compound	symmetry	case	theory	hole effective mass mh* harmonically averaged over directions [m_0]	strain energy [meV atom⁻¹]	shear stress σs [GPa]
beta-Si3N4	P63/m	+1.5% shear strain between [11-20] and [1-100]	PBE	1.039	0.808	1.660